Within PBEsol, PdIrCo3 intermetallic [#10] is found to have an average distance from Ir to its 12 nearest neighbors of 2.603 Å and an average distance from Pd to its 12 nearest neighbors of 2.614 Å.